{"compound": "ordered Ga0.75Al0.25P", "space_group": "P-43m", "system": "Nb_Ga, ordered phase of the alloy", "method": "r²SCAN", "remark": "this charge state isn't settled", "shortest Nb–P bond length, q = -1 [Å]": 2.46, "Nb off-site displacement, q = -1 [Å]": 0.13}